formula & space group & system & theory & remark & result & expt. \\
\hline
monoclinic magnesium metaborate & C2/c, #15 & - & r2SCAN & - & formation enthalpy -2.73 eV/atom & - \\
rhombohedral ordered Cd0.8Zn0.2Te & R3m, #160 & (11-20) facet & r2SCAN & - & ionization energy 5.52 eV & - \\
Zr4InGe7 & I-4m2 & - & r2SCAN & - & formation enthalpy -0.59 eV/atom & - \\
triclinic Cs3Eu4YbMo8O32 & P1, #1 & - & r2SCAN & the magnetic order is undecided & total magnetic moment per atom 0.52 μ_B/atom & - \\
rhombohedral Zr2BN & R-3m, #166 & - & r2SCAN & - & density 6.46 g/cm^3; ΔE vs. competing phases 126 meV/atom; cohesive energy 6.88 eV/atom; density of states at the Fermi level 0.18 per eV per atom & - \\
tetragonal Ra2ErO3Cl & P4/nmm, #129 & - & r2SCAN & 4f moments left out & total magnetic moment per atom 0.00 μ_B/atom & - \\
HgCd4S5 & I-4 & - & HSE06 & - & total magnetic moment per atom 0.00 μ_B/atom & - \\
cubic yttrium magnesium nitride Y3MgN & Pm-3m, #221 & (2 1 0) facet & r2SCAN & - & work function Φ 2.88 eV & - \\
tetragonal scandium cobalt aluminum germanide Sc2CoAl4Ge2 & I4/mmm, #139 & (0 0 1) facet, spin polarization neglected & r2SCAN & - & surface energy σ 1.02 J m⁻² & - \\
pyrargyrite Ag3SbS3 & R3c & - & HSE06 & - & calculated E_g 1.46 eV & optical gap 1.93 eV (pyrargite, single crystal, 300 K, absorption edge) \\
orthorhombic Gd-Tl compound Gd3Tl5 & Cmcm, #63 & - & r2SCAN & - & density 11.40 g/cm^3; ΔE vs. competing phases -10 meV/atom; cohesive energy 3.21 eV/atom; density of states at the Fermi level 0.53 per eV per atom & - \\
trigonal nickel cobalt telluride NiCoTe2 & P-3m1, #164 & - & r2SCAN & - & formation enthalpy -0.07 eV/atom & - \\
hexagonal Ba-Bi compound Ba5Bi3 & P6_3/mcm, #193 & - & r2SCAN & - & density 6.03 g/cm^3; ΔE vs. competing phases -37 meV/atom; cohesive energy 3.28 eV/atom & density 6.31 g/cm³ (Mn5Si3 type, X-ray diffraction) \\
HT-clinoenstatite magnesium metasilicate & - & (1 1 0) facet & the study of adsorption in HSE06+D4 (starting from r²SCAN's structures) & - & HSE06-D4 adsorption energy of OH 1.72 eV & - \\
cubic calcium monoselenide & F-43m, #216 & - & r²SCAN+rVV10 & - & formation enthalpy -1.99 eV/atom & CaSe (Fm-3m): formation enthalpy -88 kcal/mol (298 K) \\
orthorhombic Rh-In-Ga compound Rh6In5Ga & Cmmm, #65 & (0 1 0) facet & the study of adsorption in HSE06+D4 (starting from r²SCAN's structures) & - & HSE06-D4 E_ad of H -0.51 eV; HSE06-D4 adsorption energy of CO -1.969 eV; HSE06-D4 adsorption energy of H relative to that of CO 1.46 eV & - \\
monoclinic Ba2Zn2(PO4)2(SeO3) & P2_1/c, #14 & - & r2SCAN & - & bulk elastic modulus 54 GPa & - \\
SrMg2Pd & Cmcm & (010) surface & r2SCAN & - & work function Φ 2.49 eV & - \\
ScGeSe & P4/nmm & - & r2SCAN & - & density 5.55 g/cm^3; ΔE vs. competing phases 140 meV/atom; cohesive energy 4.65 eV/atom; density of states at the Fermi level 0.35 per eV per atom & - \\
Ba3Al2P4 & C2/c & interstitial H & the study of a defect (r²SCAN+rVV10, against HSE06's band edges) & - & E_f(defect) at E_F = (E_V + E_C)/2 for the most favorable chemical potentials 0.94 eV & - \\
Pb3TiO5 & P21 & neutral O vacancy, O-rich & r2SCAN & - & ΔE_f 3.56 eV & - \\
monoclinic RbYP2O7 & P2_1/c, #14 & - & r2SCAN & - & rigidity modulus 24 GPa; Young's modulus 59 GPa & - \\
alpha-dicobalt silicide & - & double counting: fixed, kelvin: 600 & r²SCAN+DMFT at 600 K with a fixed double counting & - & share of the density of states projected onto magnetic ions at the poorer gap edge in dynamical mean-field theory (0 if there is no gap or a wide band sets it) 0.00 % & - \\
orthorhombic Si2BP & I2_12_12_1, #24 & - & r2SCAN & - & formation enthalpy -0.10 eV/atom & - \\
tetragonal strontium vanadium oxide SrV4O9 & P4/n, #85 & - & r²SCANh & - & formation enthalpy -2.87 eV/atom & - \\
tetragonal Pr-In-Bi compound PrIn2Bi & P4/mmm, #123 & - & r2SCAN & 4f moments left out & total magnetic moment per atom 0.00 μ_B/atom & - \\
Mg8IrPd40Sb7 & I4/mmm & - & r2SCAN & - & bulk elastic modulus 141 GPa & - \\
Co7Si16As & Fm-3m & (331) surface, no spin & r2SCAN & - & surface energy σ 1.53 J m⁻² & - \\
orthorhombic ordered Sc0.5Ga0.5N & Pna2_1, #33 & - & r2SCAN & - & volume 12.8 A^3/atom & - \\
SrGa2O4 & P21/c & Ni on Ga's site & r²SCAN, against HSE06's band edges & - & donor energy level below the bottom of the conduction band 3.73 eV; E_A − E_V 3.11 eV; depth of the defect's deepest level from the nearer band edge 1.83 eV & - \\
Ag2PbSe2 & P-3m1 & - & HSE06 & - & calculated minimum direct energy gap 1.08 eV; calculated fundamental gap including spin–orbit effects 0.74 eV & - \\
ZrAuZn4 & P6/mmm & (0001) surface & RPBE & on (0001), C next to Au, O to Zn & RPBE energy barrier for dissociative chemisorption of CO2(g) 1.827 eV; RPBE energy of the CO2 dissociation transition state relative to the gas-phase molecule and clean surface 1.83 eV & - \\